Calculated properties

hybrid DFT (HSE06) gives the Cd1 Cu2 Ge1 S1 Se3(010) surface [Cm, #8] (4.0 Å thick) a calculated band gap of 2.64 eV.
vdW-DF-C09 predicts that a (110) film of Ca3Ga4Si2 (about 8 Å thick (on the ordered crystal's own axes), with Li for the outermost Ca) has a calculated band gap of 0.00 eV.